crystal, case, method, remark, final-state energy minus the summed energies of the separate neutral passivated site and gas-phase NH3 molecule [eV]
"Si(001)/SiO2 interface, model 2", "Si dangling bond (backed by three Si, a centre of the Pb family) near the interface, 1.2 Å into the Si from interface 2, total charge 0, reaction: Si-H + NH3 → Si-NH2 + H2", HSE06, one path at one site in one model; the bonds that change differ from those named; the products have a lower arrangement; not checked against measurements, 1.57